Computed values

Formula  Case  Theory  Remark  ΔEsw (switching barrier) [meV per formula unit]
barium-doped HfO2 in the polar Pca2_1 phase, Ba on 9.38% of cation sites with compensating V_O on 4.69% of O sites  σ = 0, one Hf29Ba3O61 SQS supercell, coherent polarization reversal with polar/spacer layer exchange  r2SCAN+rVV10  not checked against measurements; a more distorted form of the stress-free polar phase is lower; includes an atom's hop to another site; another path to the same state is lower  71.8
AlN (wurtzite), In content 8.33% of cation sites  (0001) epitaxial film, -3% biaxial strain, alloy modeled by one Al44In4N48 SQS, polarization reversal of 48 formula units along the lowest path found without constraints  HSE06 on r2SCAN+rVV10 geometries  not checked against measurements  100.0